Calculated properties

dehydrated amorphous SiO2 with strained, exposed Si sites and 1.4 free OH/nm², C atom (bonded to H and 2 N; C-N 1.33 Å) of intact adsorbed 1,2,4-triazole, adsorption density 0.69 nm⁻²
functional: r2SCAN on r2SCAN+rVV10 geometries
remark: one small patch, and a learned potential made the glass; the surface is metastable, as it has a lower form
Bader charge of C (ground state): 1.12 e